compound, theory, remark, result
a-Te40Ge38Sb22, r²SCAN with HSE06's shift, "a learned potential made the glass; this method failed a lab check: Tauc gap, between like materials", computed Tauc gap 0.383 eV
amorphous As21Te64Se15, r²SCAN with HSE06's shift, -, computed Tauc gap 0.942 eV; refractive index at 1550 nm 3.696
a-Te65Sb22Se13, r²SCAN with HSE06's shift, -, computed Tauc gap 0.863 eV; refractive index at 1550 nm 4.114
a-Ge36Se36Sb28, r²SCAN with HSE06's shift, "a learned potential made the glass; this method failed a lab check: Tauc gap, between like materials", computed Tauc gap 0.537 eV
a-Se53Te31As16, r²SCAN with HSE06's shift, -, computed Tauc gap 1.159 eV; refractive index at 1550 nm 3.158
amorphous Si39Ge31Te30, r²SCAN with HSE06's shift, "a learned potential made the glass; this method failed a lab check: Tauc gap, between like materials", computed Tauc gap 0.639 eV
a-Te50Sb33Ge17, r²SCAN with HSE06's shift, "a learned potential made the glass; this method failed a lab check: Tauc gap, between like materials", computed Tauc gap 0.578 eV
amorphous Si66Al22La12 oxide, r²SCAN+U with HSE06's shift, a learned potential made the glass, computed Tauc gap 6.553 eV; refractive index at 633 nm 1.598
a-Se67Sb20Te13, r²SCAN with HSE06's shift, -, computed Tauc gap 1.190 eV; refractive index at 1550 nm 3.210
"a-SiO2–La2O3 (85.1 mol% SiO2, 14.9 mol% La2O3)", r²SCAN+U with HSE06's shift, a learned potential made the glass, computed Tauc gap 6.687 eV; refractive index at 633 nm 1.645
"a-B2O3–La2O3–SiO2 (47.5 mol% B2O3, 22 mol% La2O3, 30.5 mol% SiO2)", r²SCAN+U with HSE06's shift, a learned potential made the glass, computed Tauc gap 6.628 eV; refractive index at 633 nm 1.690
a-Te55Se38Ge7, r²SCAN with HSE06's shift, -, computed Tauc gap 0.881 eV; refractive index at 1550 nm 3.649
a-SiO2-La2O3 (molar ratio 96.4:3.6), r²SCAN+U with HSE06's shift, a learned potential made the glass, computed Tauc gap 6.775 eV; refractive index at 633 nm 1.494
amorphous As15Te33S26Se26, r²SCAN with HSE06's shift, -, computed Tauc gap 1.174 eV; refractive index at 1550 nm 3.039
a-Se76Sb24, r²SCAN with HSE06's shift, -, computed Tauc gap 1.504 eV; refractive index at 1550 nm 2.871
amorphous Ga28Se72, r²SCAN with HSE06's shift, -, computed Tauc gap 1.653 eV
a-Sb40Te35Ge25, r²SCAN with HSE06's shift, "a learned potential made the glass; this method failed a lab check: Tauc gap, between like materials", computed Tauc gap 0.354 eV
a-Te36Ge30In19S15, r²SCAN with HSE06's shift, "a learned potential made the glass; this method failed a lab check: Tauc gap, between like materials", computed Tauc gap 0.437 eV
amorphous As20In18Se62, r²SCAN with HSE06's shift, -, computed Tauc gap 1.608 eV
a-Te74Si26, r²SCAN with HSE06's shift, "a learned potential made the glass; this method failed a lab check: Tauc gap, between like materials", computed Tauc gap 0.955 eV
a-Si0.59La0.27Al0.14O1.35N0.3, r²SCAN+U with HSE06's shift, a learned potential made the glass, computed Tauc gap 5.209 eV; refractive index at 633 nm 1.785
a-Se74Te14Ga12, r²SCAN with HSE06's shift, -, computed Tauc gap 1.166 eV
a-Te71As29, r²SCAN with HSE06's shift, -, computed Tauc gap 0.801 eV; refractive index at 1550 nm 4.175
a-Te62Sb30P8, r²SCAN with HSE06's shift, "a learned potential made the glass; this method failed a lab check: Tauc gap, between like materials", computed Tauc gap 0.631 eV